When Zr(CH3)2Cp2 adsorbed on Al-terminated D023-ZrAl3(110) is calculated with rev-vdW-DF2 (remark: this method missed its lab check on binding energies), the harmonic free energy of adsorption at 10 Pa (200 °C) is 0.68 eV, the harmonic free energy of adsorption at 10 Pa (300 °C) is 0.97 eV and the harmonic free energy of adsorption at 10 Pa (400 °C) is 1.25 eV.

We ran optB88-vdW//rev-vdW-DF2 on HI on the Al-terminated (100) surface of NiAl (remark: the same calculation in rev-vdW-DF2 missed its lab check on binding energies; some starts fell apart, so it may be short-lived) and found that its harmonic free energy of adsorption at 10 Pa (200 °C) is 0.67 eV, its harmonic free energy of adsorption at 10 Pa (300 °C) is 0.87 eV and its harmonic free energy of adsorption at 10 Pa (400 °C) is 1.07 eV.